First-principles data

Cs2ZnSi [Cmcm] (-1% biaxial strain in the (001) plane) was studied in DFT (PBEsol), where its hole conductivity effective mass (directional harmonic mean) equals 0.436 mₑ, its energy relative to the unstrained structure equals 0.629 meV atom⁻¹ and its mean in-plane stress σ_∥ (positive = tensile) equals -0.286 GPa. C4H7BrINTe2 [Cc] (-1% uniaxial deformation along [001]) was studied in r2SCAN+SOC, where its hole conductivity effective mass (directional harmonic mean) equals 2.352 mₑ. Within hybrid DFT (HSE06), Rb2GeClBr5 [I4mm] ((001) biaxial strain, ε_∥ = +2.4%, ε_⊥ = 0) (remark: doubtful) is found to have a hole conductivity effective mass (directional harmonic mean) of 1.448 mₑ. C8H4As2 [P2_1/c] (external pressure of 4 GPa) was studied in r2SCAN+D4, where its hole conductivity effective mass (directional harmonic mean) equals 0.650 mₑ. Mg4CdZnS6 [P2/m] (external pressure of 4 GPa) was studied in TASK, where its hole conductivity effective mass (directional harmonic mean) equals 0.780 mₑ. Within DFT (r2SCAN), Sn2Pb3Se3Te2 [R-3m] (remark: doubtful: the gap is so narrow that the bands may be inverted) is found to have a hole conductivity effective mass (directional harmonic mean) of 0.089 mₑ. Within DFT (PBEsol), BaSr2Cd3O6 [C2] (remark: doubtful) is found to have a hole conductivity effective mass (directional harmonic mean) of 3.827 mₑ. Within r2SCAN+D3(BJ), CaAt2 [P-3m1] is found to have a hole conductivity effective mass (directional harmonic mean) of 0.558 mₑ. Within TASK, YLuAl2O6 [P-3m1] (+2% uniaxial strain along [1-100]) is found to have a hole conductivity effective mass (directional harmonic mean) of 1.380 mₑ. Within mTASK, Na2PtC6N6 [P-31m] (remark: doubtful) is found to have a hole conductivity effective mass (directional harmonic mean) of 4.542 mₑ. Within r2SCAN+D3(BJ), SOCl2 [P2_1/m] is found to have a hole conductivity effective mass (directional harmonic mean) of 2.832 mₑ. Within DFT (r2SCAN), Al2S3 [I41md] (on the lattice of Al2Se3) (remark: doubtful) is found to have a hole conductivity effective mass (directional harmonic mean) of 1.298 mₑ. SrCaPb [Pnma] (+1.2% shear strain between [010] and [001]) was studied in DFT (PBEsol) (remark: doubtful: the gap is so narrow that the bands may be inverted), where its hole conductivity effective mass (directional harmonic mean) equals 0.202 mₑ. Within GLLB-SC, Na2AgTlF6 [R3] (remark: doubtful) is found to have a hole conductivity effective mass (directional harmonic mean) of 5.391 mₑ. Within DFT (r2SCAN), KRb3Li4Te4 [I4mm] ((001) biaxial strain, ε_∥ = -1.5%, ε_⊥ = 0) (remark: doubtful) is found to have a hole conductivity effective mass (directional harmonic mean) of 0.816 mₑ. Ca3SbBrCl2 [P4/mmm] was studied in DFT (PBEsol), where its hole conductivity effective mass (directional harmonic mean) equals 0.335 mₑ, its Hill shear modulus equals 21.96 GPa, its Young's modulus E in the Hill approximation equals 54.41 GPa, its elastic tensor component C11 equals 82.23 GPa and its elastic tensor component C12 equals 9.74 GPa.